Calculated properties

PET-OMat-S (machine-learned potential) gives Ta₂Ti₃Ru₇ (P3m1) an elastic Debye temperature of 272.2 K.

DFT (r2SCAN) predicts that Cs₂Ca₂H₂Cl₃F (Fmmm) has an elastic Debye temperature of 274.8 K.

MACE-MPA-0 (machine-learned potential) predicts that BaAl₂Ga₂O₇ (P6₃/m) has an elastic Debye temperature of 530.9 K.

DFT (PBEsol) gives ordered W₀.₇₅Mo₀.₂₅N (Pmn2₁) an elastic Debye temperature of 537.7 K.

DFT (PBEsol) predicts that BaYLiSe3 (P21/m) has an elastic Debye temperature of 255.1 K.

PET-OMat-S (machine-learned potential) gives BaCaIrZn₆ (P3m1) an elastic Debye temperature of 203.1 K.

DFT (r2SCAN) predicts that MgCu₂SiS₂Se₂ (Fmm2) has an elastic Debye temperature of 325.8 K.

DFT (PBEsol) gives Hf₂AlN (R-3m) an elastic Debye temperature of 393.1 K.

DFT (PBEsol) predicts that Ta₂Cr (I4/mmm) has an elastic Debye temperature of 239.5 K.

MACE-MPA-0 (machine-learned potential) gives Fe₅Ga (C2/m) an elastic Debye temperature of 454.3 K.

DFT (PBEsol) predicts that Ba₂AgIn₂ (C2/m) has an elastic Debye temperature of 165.7 K.

DFT (LDA) predicts that RbAlS2 (C2/c) has an elastic Debye temperature of 220.2 K.

CHGNet 0.3.0 (machine-learned potential) predicts that Pd₄CoCu₃O₈ (R-3m) has an elastic Debye temperature of 280.2 K.

DFT (PBEsol) gives ZnVO₃ (Cmcm) an elastic Debye temperature of 373.6 K.

DFT (r2SCAN) gives La₃YNi₄O₁₀ (Pm) an elastic Debye temperature of 436.3 K.

DFT (PBEsol) predicts that La₂Mn₂CGe₂ (C2/m) has an elastic Debye temperature of 328.5 K.

DFT (PBEsol) gives RbTlIn₂I₂Cl₂ (P2/m) an elastic Debye temperature of 115.2 K.

DFT (PBEsol) gives ordered In₀.₇₅Ga₀.₂₅As₀.₅Sb₀.₅ (Amm2) an elastic Debye temperature of 223.9 K.

MACE-MPA-0 (machine-learned potential) predicts that SrPdP (Amm2) has an elastic Debye temperature of 293.8 K.

DFT (PBEsol) gives Ta₃GaN (Cmcm) an elastic Debye temperature of 370.0 K.

Stillinger-Weber (force field) predicts that ZnCdHg3STe4 (Cm) has an elastic Debye temperature of 167.5 K.

DFT (PBEsol) gives VPtGa (I4mm) an elastic Debye temperature of 356.6 K.

DFT (PBEsol) predicts that CrMn₂Si (P4/mmm) has an elastic Debye temperature of 636.5 K.

DFT (PBEsol) gives Sc5PS4 (Immm) an elastic Debye temperature of 524.0 K.

DFT (PBEsol) gives ordered SrSe₀.₇₅Te₀.₂₅ (I4/mmm) an elastic Debye temperature of 249.4 K.

SOGGA11 gives ordered Cs₀.₅Rb₀.₅KPtTe₂ (C2) an elastic Debye temperature of 106.6 K.

hybrid DFT (HSE06) predicts that Ta4NiPt (I422) has an elastic Debye temperature of 343.4 K.

DFT (PBEsol) gives Y₂Mo₂Ge₂C (C2/m) an elastic Debye temperature of 404.2 K.

PET-OMat-S (machine-learned potential) predicts that ordered MgS₀.₆Te₀.₄ (Immm) has an elastic Debye temperature of 385.5 K.

DFT (PBEsol) gives In5P4Sb (Imm2) an elastic Debye temperature of 266.2 K.

DFT (r2SCAN) predicts that Pd₅AuCu₄ (Amm2) has an elastic Debye temperature of 274.0 K.

DFT (PBEsol) predicts that Mg₃Se₂Te (Cc) has an elastic Debye temperature of 217.6 K.